InCu2Gd, film, in (110) orientation,, about 9 Å thick, with Lu for the outermost Gd
functional: HSE
WF: 3.78 eV

RuYSi in No. 129, titanium at the ruthenium position, 1 in 8
functional: r²SCAN
unit-cell parameter a: 4.186 Å
lattice parameter c: 6.611 Å
avg. dopant–NN distance (4 neighbors): 2.555 Å
volume change per atom: 0.637 %

half-Heusler BiPdHo (110) surface, 4.7 Å film
functional: GGA-PBEsol
average nearest-neighbor distance ⟨dNN⟩: 2.700 Å
vertical distance between the film's topmost and bottommost nuclei: 2.536 Å
shortest interatomic distance d_min: 2.643 Å

PdAu4Ag3 in I4/mmm, (100) surface, 6.1 Å film
functional: HSE12s
computed energy gap: 0.00 eV

Al8PAs3Sb4 in No. 160
functional: GGA-PBEsol
computed max. energy gap near EF: 0.346 eV
computed energy gap between occupied and unoccupied states: 0.346 eV

Si3GeSn2 in No. 156, arsenic at the tin position (site 1 of 4), 1 in 12
functional: r²SCAN
unit-cell parameter a: 4.097 Å
lattice parameter c: 20.53 Å
avg. dopant–NN distance (4 neighbors): 2.594 Å
volume change per atom: -0.778 %

GaFeZr4 (110) surface in No. 124, 13.7 Å film
functional: HISS
density of states within about 0.2 eV of the Fermi energy: 0.645 states/eV per atom

Zn5Cd3S2Te6 in No. 8, neutral cadmium-site vacancy (next to 4 Te), 32-atom cell
functional: MS-B86bl
computed max. energy gap near EF: 0.650 eV
computed energy gap between occupied and unoccupied states: 0.000 eV

Zr6HfC2N5 in No. 44
functional: BEEF-vdW
density of states within about 0.4 eV of the Fermi energy: 0.285 states/eV per atom

CrPt5 in P4/mmm, (101) surface, 10.6 Å film
functional: GGA-PBEsol
remark: doubtful
WF: 5.28 eV

Y6PSe3S2 in C2/m, (010) surface, 17.7 Å film
functional: r²SCAN
average nearest-neighbor distance ⟨dNN⟩: 2.751 Å
vertical distance between the film's topmost and bottommost nuclei: 16.24 Å
shortest interatomic distance d_min: 2.632 Å

TiBr2I in Ama2, neutral Ti-on-I antisite, 32-atom cell
functional: rVV10
mean radial shift ⟨Δr⟩ of the defect's first neighbours (negative if inward): 0.208 Å
maximum change in position of a host atom: 0.478 Å

Zn2NiRh (110) surface in No. 225, 6.2 Å film
functional: PBEsol+DMFT
largest long-lived d-shell local moment in the paramagnetic state: 0.183 Bohr magnetons
instantaneous d-shell moment (maximum over sites): 1.022 Bohr magnetons
quasiparticle mass enhancement factor m*/mb: 1.504

WMo2S3Se3 in P3m1, neutral Se vacancy (site 2 of 3), 36-atom cell, from the pure elements
functional: HSE06+D3(BJ)
remark: doubtful: it includes the strain energy of another functional's geometry
formation energy: 3.55 eV

GaInSc2N4 in No. 47, neutral lithium interstitial, 32-atom cell, from the pure elements
functional: GGA-PBEsol
formation energy: 1.63 eV

Ag2HgGeSe4 in I-42m, (100) surface, 14.7 Å film
functional: optPBE-vdW
remark: doubtful: it includes the strain energy of another functional's geometry
γ_surf: 0.45 J m-2

TiSc2B6 in No. 162
functional: optB86b-vdW
density of states within about 0.4 eV of the Fermi energy: 0.272 states/eV per atom

MnNi6Zn in P-6m2
functional: r²SCAN
unit-cell parameter a: 5.028 Å
lattice parameter c: 4.072 Å

CaH2PbO2Br2 in Cm, (010) surface, 9.7 Å film
functional: GGA-PBEsol
remark: doubtful: the cell isn't fully relaxed
γ_surf: 0.44 J m-2

LaGaSe2 in C2, neutral La vacancy, 32-atom cell
functional: HSE
computed max. energy gap near EF: 0.647 eV
computed energy gap between occupied and unoccupied states: 0.000 eV

HfCoFeSi2 (100) surface in No. 119, 3.8 Å film
functional: HISS
remark: doubtful
electron affinity: 4.32 eV

Ga4SrO7 in No. 15, selenium at the oxygen position (site 1 of 4), 1 in 14
functional: HSE
computed max. energy gap near EF: 2.545 eV
computed energy gap between occupied and unoccupied states: 2.545 eV

In4HgAs4Se (11-20) surface in No. 160, 8.6 Å film
functional: r²SCAN
γ_surf: 0.47 J m-2

Ga4ZnSr2Ge3 in No. 115, neutral zinc antisite on the germanium site (5-fold site), 30-atom cell, from the pure elements
functional: r2SCAN+SOC
remark: doubtful: it includes the strain energy of another functional's geometry
formation energy: -0.06 eV

infinite-layer FeCaO2 in No. 123
functional: rSCAN
remark: doubtful: the run may have ended in a false, metastable or unconverged electronic or spin state
density of states within about 0.4 eV of the Fermi energy: 0.611 states/eV per atom
spin polarization near EF: -99.99 %

ZnCd2S3 in No. 8, neutral sulfur-site vacancy (site 3 of 6), 36-atom cell
functional: r2SCAN+D3(BJ)
computed max. energy gap near EF: 1.878 eV
computed energy gap between occupied and unoccupied states: 1.878 eV

CrCoAs2 (100) surface in No. 31, 3.5 Å film
functional: PBEsol+SOC
computed energy gap: 0.00 eV

B-niobia in No. 15, lithium at the niobium position, 1 in 8
functional: r²SCAN
unit-cell parameter a: 12.83 Å
b: 4.931 Å
lattice parameter c: 5.584 Å
avg. dopant–NN distance (6 neighbors): 2.053 Å
volume change per atom: 1.364 %

TaVC2 in No. 12
functional: PET-MAD-S 1.6 (machine-learned potential)
min. optical phonon freq. at Γ (imag. as negative): 56.92 cm^-1

GaAgScLa in No. 216, neutral silver-site vacancy, 32-atom cell
functional: GGA-PBEsol
density of states within about 0.4 eV of the Fermi energy: 0.970 states/eV per atom

SnPt9Mn2 in No. 123
functional: r²SCAN
density of states within about 0.4 eV of the Fermi energy: 0.654 states/eV per atom
spin polarization near EF: 17.89 %
largest local spin magnetic moment μ_spin: 4.171 Bohr magnetons

ZrIn3Y3Te8 in No. 166
functional: GGA-PBEsol
enthalpy of formation: -0.93 eV atom⁻¹